Simulation summary

crystal & space group & case & method & remark & result \\
\hline
Pd4TeS & P-3m1 & 2 + 2 superlattice & DFT (PBEsol) & - & density of states within about 0.4 eV of the Fermi energy 0.529 states/eV per atom; shear modulus (VRH average) 22.29 GPa; isotropic Young's modulus in the Voigt–Reuss–Hill (VRH) scheme 63.48 GPa; Voigt-Reuss-Hill Poisson ratio ν$_{VRH}$ 0.424; longitudinal sound velocity v$_l$ (polycrystalline) 4.249 km/s; transverse sound velocity v$_t$ of the polycrystalline aggregate 1.541 km/s \\
La2 Si2 Ti1 Zr1 & P$\bar{4}$m2 & - & r2SCAN meta-GGA & - & density of states within about 0.4 eV of the Fermi energy 1.107 states/eV per atom \\
Pd1 Pt1 V1 & Pmmm & 1/1 superlattice & DFT-LDA & - & density of states within about 0.4 eV of the Fermi energy 0.746 states/eV per atom \\
ordered IrSn$_{0.5}$Ge$_{0.5}$ & P$\bar{6}$m2 & 1/1 superlattice & DFT-LDA & - & density of states within about 0.4 eV of the Fermi energy 0.377 states/eV per atom \\
HfTiPd6 & P4/mmm & 1 + 1 superlattice & r2SCAN meta-GGA & - & density of states within about 0.4 eV of the Fermi energy 0.672 states/eV per atom \\
LaAg2In2 & I4/mmm & - & DFT (PBEsol) & - & density of states within about 0.4 eV of the Fermi energy 0.611 states/eV per atom \\
HfZrRh2Pd2Ag2 & Pmmm & 1 + 1 superlattice & WC & - & density of states within about 0.4 eV of the Fermi energy 0.327 states/eV per atom \\
KRbInCuCl6 & R-3m & 2 + 2 superlattice & DFT (PBEsol) & - & density of states within about 0.4 eV of the Fermi energy 0.222 states/eV per atom \\
Ta4CuGa & I422 & - & r2SCAN meta-GGA & - & density of states within about 0.4 eV of the Fermi energy 0.654 states/eV per atom \\
Nb5 Pd2 V5 & Pmmm & 1/1 superlattice & SCAN & - & density of states within about 0.4 eV of the Fermi energy 1.117 states/eV per atom \\
Zr2CuAsP & P3m1 & 2 + 2 superlattice & HSE06 hybrid DFT & doubtful: the average over energy may be far from the value at the Fermi level itself, and can even change the other way & density of states within about 0.4 eV of the Fermi energy 0.359 states/eV per atom \\
Pd3 Ta1 & Pmmn & - & r2SCAN meta-GGA & - & density of states within about 0.4 eV of the Fermi energy 0.492 states/eV per atom \\